1. gaseous GaMe3(C2H4), name: (ethylene)trimethylgallium: binary-encounter-Bethe (BEB) theory on Hartree-Fock orbitals with an ωB97M-V threshold (remark: this method missed its lab check) peak total electron-impact ionisation cross-section 17.6 Å²
2. the reaction Hf(N(CH3)2)2(Cp)* → Hf(N(CH3)2)(Cp)* + N(CH3)2* on Hf/N-terminated HfN(100): optB88-vdW//rev-vdW-DF2 (remark: this method puts whole depositions too far uphill) reaction energy at infinite separation of the adsorbed species 0.05 eV
3. Ni in Fm-3m, free-standing 0.56 nm diameter [111] nanowire, 14 atoms per repeat: RPBE on rescaled PBEsol geometries (remark: not checked against measurements) E − E_bulk per atom at 0 K 1.063 eV atom⁻¹, (E − E_bulk)/A at 0 K (A the nominal surface area) 2.16 J/m²
4. Ti2N in P42/mnm, interstitial V: PBEsol on r2SCAN geometries (remark: not checked against measurements) heat of solution of V from bulk vanadium 4.51 eV
5. aqueous-phase Ge-O bond scission by H3PO4 in the SiGe oxide model cluster Ge(OH)3-OSiH3, 4 further explicit waters, etchant at 1 mol/L, associative path: ωB97M-V/SMD//B3LYP-D4 (remark: this method missed its lab check) relative electronic energy of the pre-reactive complex (separated reactants set to zero) -44.5 kJ mol⁻¹, ΔE‡_el (separated reactants → TS1, Ge-O bond formation) -37.4 kJ mol⁻¹, relative electronic energy of the first intermediate (adduct, separated reactants = 0) -53.0 kJ mol⁻¹, ΔE(TS2, H transfer) relative to separated reactants -28.2 kJ mol⁻¹, ΔE_elec of INT2 (adduct) vs. separated reactants -31.9 kJ mol⁻¹, E_elec(TS3, Ge–O cleavage) − ΣE_elec(isolated reactants) -25.4 kJ mol⁻¹
6. one gallium atom incorporated on the titanium sublattice of TiSi at 5.1 Å below the Si/Ti-terminated (210) face, axes b < c < a: r2SCAN+rVV10 on rescaled rev-vdW-DF2 geometries (remark: the same calculation in rev-vdW-DF2 missed its lab check on pure metals) formation energy of substitutional Ga at the Ti site relative to GaH3(g) − 3/2 H2(g) and Ti(s) 2.26 eV
7. amorphous La2Hf2O7 network, reaction La-O + NH3 → La-NH2 + H-O of one molecule with one La-O bond, at one 2.55 Å bond picked as typical, with the attacked La bonded to 8 O, and the leaving O to 1 Hf and 3 La at angles of 101°, 111° and 115° to the bond: r2SCAN on r2SCAN+rVV10 geometries (remark: barely checked against measurements; a learned potential made the glass; other bonds change too; probably about 0.2 eV too low, to judge by coupled cluster on molecules; the search is unsure in glasses with a metal; the attacked bond doesn't fully break; includes a lasting rearrangement of the glass; a higher saddle may lie on the way) transition-state energy relative to the gas-phase molecule and pristine glass 2.00 eV
8. Ag in Fm-3m, substitutional vanadium atom neighboring a vacancy, in the lowest form on its migration path: DFT (r2SCAN) m_loc (solute) 2.9 μB, ΔM_tot (defective minus pristine cell) 3.9 μB
9. AlSb (aluminum antimonide) in F-43m, Al primary knock-on atom (PKA), bonded to 4 Sb, 144-atom cell at 0 K, kicked about 3° off [-1-1-1], 68° from pointing at a bonded neighbour, on a line that passes 2.3 Å from the Sb atom 4.6 Å ahead: r2SCAN molecular dynamics maximum PKA displacement at a recoil energy of 6.31 eV 3.97 Å, maximum PKA displacement at a recoil energy of 6.91 eV 5.55 Å, maximum PKA displacement at a recoil energy of 7.57 eV 5.72 Å, maximum PKA displacement at a recoil energy of 8.29 eV 5.83 Å, maximum PKA displacement at a recoil energy of 9.95 eV 5.99 Å, maximum PKA displacement at a recoil energy of 11.9 eV 6.12 Å
10. amorphous InGaZnO4 slab bearing 6.9 OH per square nanometer of surface, band of the Ga-O stretch of O bonded to Ga and Si (mixed with the Si-O stretch of O bonded to Ga and Si; one mode per cell) at the reacting site before the step O-H* + O-SiH3* → (O)2SiH2* + H2 (earlier: SiH3(NiPr2) binds at O-H and loses NiPr2 as HNiPr2), 1.2 nm² cell: DFT-PBEsol (remark: one small patch, and a learned potential made the glass) ⟨d⟩ of the stretching bonds 1.796 Å
11. monoclinic HfO2 in P2_1/c, C_O–Mg_Hf complex, charge -1, spin 1/2, on the O site with 3 Hf at a mean 2.08 Å, about C1 symmetry, nucleus: O with 4 Hf at 2.15 to 2.22 Å, 2.65 Å from the atom with the most spin: hybrid DFT (HSE06) (remark: this charge is never the stable one) ¹⁷O principal hyperfine coupling constant (smallest in magnitude) -10.7 MHz, principal component of A(¹⁷O) with the second-largest magnitude -10.9 MHz, ¹⁷O HFC principal value Aii (greatest in magnitude) -26.3 MHz, core-polarization contribution to the ¹⁷O isotropic hyperfine coupling constant 3.85 MHz
12. amorphous In-Ga-Zn oxide (In:Ga:Zn = 1:3:2), O atom (neighbours Ga at 1.83 Å (which has 4 O), Zn at 1.97 Å (4 O), In at 2.08 Å (4 O)), defect-free, quenched sample 7, 1 eV broadening, energy scale calibrated to ZnO's measured peak: r2SCAN with half a core hole (remark: not checked against measurements; a learned potential made the glass) maximum cross-section σ_max of the 1st of 3 O K-edge absorption peaks 0.68 Mb, oxygen K-edge photoabsorption cross section at peak 2 of 3 1.40 Mb, σ_peak (O K-edge XAS, peak 3 of 3) 0.46 Mb